First-principles data

kyanite-type Al2GeO5 / r²SCAN / average energy of the polar longitudinal-optic modes: 95 meV
monoclinic SbAs3Se6 (P21/m, no. 11) / r2SCAN+rVV10 and r2SCAN / average energy of the polar longitudinal-optic modes: 17 meV
Ba2Ti11O24 (P1) / r²SCAN / average energy of the polar longitudinal-optic modes: 80 meV
monoclinic NbLaO4 (P2/c, no. 13) / r²SCAN / average energy of the polar longitudinal-optic modes: 69 meV